KB<sub>2</sub>BiO<sub>6</sub> [#148] by HSE06 hybrid DFT -> mass per unit volume 4.495 g/cc, mean nearest-neighbour distance 1.584 angstrom, length of lattice vector a 4.989 angstrom, c-axis lattice parameter 18.80 angstrom, average distance from the Bi site to its 6 nearest neighbors 2.087 angstrom
InSbS<sub>3</sub> [#156] by r2SCAN+SOC -> conduction-band effective mass 0.27 mₑ
C8O4Se2 [Pnnm] by rVV10 -> hole eff. mass (directional harmonic avg.) 0.946 mₑ
CaV<sub>4</sub>O<sub>10</sub> (calcium vanadium oxide) [#25], NM calculation by vdW-DF2 -> mean density of states in a window of roughly ±0.4 eV centred on E<sub>F</sub> 0.421 states/eV per atom
B2 IrAl [#221], at 16 GPa by DFT (PBEsol) -> mean density of states in a window of roughly ±0.2 eV centred on E<sub>F</sub> 0.246 states/eV per atom, Fermi velocity averaged over the Fermi surface 4.787 10⁵ m/s
Ba<sub>2</sub>SrZr<sub>2</sub>TiO<sub>9</sub> [#164] by DFT (PBEsol) -> conduction-band effective mass 0.60 mₑ
Mo-W-Ru-Co compound Mo<sub>2</sub>WRu<sub>4</sub>Co [#12], constrained to the Nb<sub>2</sub>WRu<sub>4</sub>Co lattice by r2SCAN meta-GGA -> magnetic moment 0.07 μB/atom
1T-platinum(IV) sulfide by HSE06+D3 -> computed bandgap 1.33 eV; vs expt.: band gap = 0.95 eV
TaAg2Cu [P4/mmm] by DFT (PBEsol) -> E<sub>f</sub> 0.21 eV/atom
Ba<sub>3</sub>NiO<sub>4</sub> (barium nickel oxide) [#167], under biaxial strain of -0.5% in the (0001) plane by DFT (PBEsol) -> relative change in the (0001) interplanar spacing 0.464 %
Mg-Ir-Ga compound MgIr<sub>2</sub>Ga<sub>2</sub> [#127], at 3 GPa by r2SCAN meta-GGA -> relative change in volume ΔV/V<sub>0</sub> -1.571 %
Mg3Ga2P4 [C2/c], at 6 GPa by vdW-DF3-opt1 -> hole eff. mass (directional harmonic avg.) 0.564 mₑ